First-principles data

PBEsol predicts that interstitial Li in beta-Ga2O3 [C2/m] (in the lowest form on its migration path) (remark: not checked against measurements) has a lowest principal value of the elastic dipole tensor for q = +1, EF = E_VBM (positive = expansive) of 1.3 eV, an intermediate principal value of the elastic dipole tensor (positive = expansive) for charge state +1, Fermi level at the VBM of 4.7 eV and a largest principal value of the elastic dipole tensor in charge state +1 with the Fermi level at the VBM (positive for lattice expansion) of 10.5 eV.
r2SCAN predicts that a nearest-neighbor Ge_Al–v_O pair in sapphire (aluminum(III) oxide) (most stable geometry for each charge state) (remark: the supercell may bias an open shell's anisotropy; not checked against measurements) has a lowest principal elastic dipole moment at charge 0 (positive sign: defect expands the lattice) of 6.0 eV, a P2 (q = 0), elastic dipole tensor eigenvalue with P1 ≤ P2 ≤ P3 (positive for expansion) of 8.5 eV and a P1 in the 0 charge state (elastic dipole principal values ordered P1 ≥ P2 ≥ P3, positive for dilatation of the crystal) of 11.4 eV.
PBEsol predicts that the point defect Ni_i in elemental silicon (Si) (most stable configuration on the diffusion path) (remark: a rival form or path lies close; the same calculation in r2SCAN missed its lab check) has a lowest principal elastic dipole moment at charge 0 (positive sign: defect expands the lattice) of 1.5 eV, a P2 (q = 0), elastic dipole tensor eigenvalue with P1 ≤ P2 ≤ P3 (positive for expansion) of 1.5 eV and a P1 in the 0 charge state (elastic dipole principal values ordered P1 ≥ P2 ≥ P3, positive for dilatation of the crystal) of 2.7 eV.
DD-r2SCAN predicts that a nearest-neighbor v_O–v_O pair in monoclinic hafnium(IV) oxide (most stable geometry for each charge state) (remark: the pair may not be bound; not checked against measurements) has a lowest principal value of the elastic dipole tensor for q = +2, EF = E_VBM (positive = expansive) of -5.5 eV, an intermediate principal value of the elastic dipole tensor (positive = expansive) for charge state +2, Fermi level at the VBM of -2.0 eV and a largest principal value of the elastic dipole tensor in charge state +2 with the Fermi level at the VBM (positive for lattice expansion) of 5.8 eV.
HSE06 predicts that the point defect In_Si in 4H-carborundum (most stable geometry for each charge state) (remark: not checked against measurements) has a lowest principal elastic dipole moment at charge 0 (positive sign: defect expands the lattice) of 10.0 eV, a P2 (q = 0), elastic dipole tensor eigenvalue with P1 ≤ P2 ≤ P3 (positive for expansion) of 17.1 eV and a P1 in the 0 charge state (elastic dipole principal values ordered P1 ≥ P2 ≥ P3, positive for dilatation of the crystal) of 17.5 eV.
r2SCAN gives a nearest-neighbor F_O–H_i pair in monoclinic hafnium zirconate (HfZrO4) [Pc, No. 7] (ordered phase of the alloy, minimum-energy defect configuration at each q) (remark: not checked against measurements) a lowest principal value of the elastic dipole tensor for q = -2, EF = E_VBM (positive = expansive) of 0.0 eV, an intermediate principal value of the elastic dipole tensor (positive = expansive) for charge state -2, Fermi level at the VBM of 9.9 eV and a largest principal value of the elastic dipole tensor in charge state -2 with the Fermi level at the VBM (positive for lattice expansion) of 18.9 eV.
HSE06 predicts that a nearest-neighbor v_N–H_i pair in aluminium nitride (AlN) (most stable geometry for each charge state) (remark: not checked against measurements) has a lowest principal elastic dipole moment at charge 0 (positive sign: defect expands the lattice) of 0.9 eV, a P2 (q = 0), elastic dipole tensor eigenvalue with P1 ≤ P2 ≤ P3 (positive for expansion) of 2.3 eV and a P1 in the 0 charge state (elastic dipole principal values ordered P1 ≥ P2 ≥ P3, positive for dilatation of the crystal) of 3.0 eV.
HSE06 gives the point defect Ag_i in zinc monoxide (ZnO) (most stable configuration on the diffusion path) (remark: a rival form or path lies close; not checked against measurements) a lowest principal value of the elastic dipole tensor for q = +1, EF = E_VBM (positive = expansive) of 16.6 eV, an intermediate principal value of the elastic dipole tensor (positive = expansive) for charge state +1, Fermi level at the VBM of 16.8 eV and a largest principal value of the elastic dipole tensor in charge state +1 with the Fermi level at the VBM (positive for lattice expansion) of 18.3 eV.